Compound; Space group; System; Functional; Result
NaTa(BO3)2; R-3; element: Na; r2SCAN; "binding energy of the loosest Na atom 5.56 eV; voltage for the loosest Na atom 5.56 V; volume that the loosest Na atom takes up -15.3 Å³; change of the cell's net moment with one Na atom removed 0.57 μB"
NaSiBO4; P63; element: Na; r2SCAN; "binding energy of the loosest Na atom 4.97 eV; voltage for the loosest Na atom 4.97 V; volume that the loosest Na atom takes up -4.2 Å³; change of the cell's net moment with one Na atom removed 0.99 μB; voltage at which the first Na leaves 4.97 V"